First-principles data

[non-spin-polarized r2SCAN+rVV10//rev-vdW-DF2 in VASP] scission of surface-bound CCCHCCC into surface-bound CHCCC and C2 on Mo(321) (remark: the same calculation in rev-vdW-DF2 missed its lab check; these minima needn't be the lowest): forward barrier height from the neighboring reactant-side minimum to the saddle point = 0.410 eV, transition-state energy relative to the local minimum just after it on the reaction path = 1.006 eV
[non-spin-polarized r2SCAN+rVV10//rev-vdW-DF2] elementary step PH₂* + * → PH* + H* on Ru(0001) (remark: the same calculation in rev-vdW-DF2 missed its lab check; these minima needn't be the lowest): forward barrier height from the neighboring reactant-side minimum to the saddle point = 0.007 eV, transition-state energy relative to the local minimum just after it on the reaction path = 0.975 eV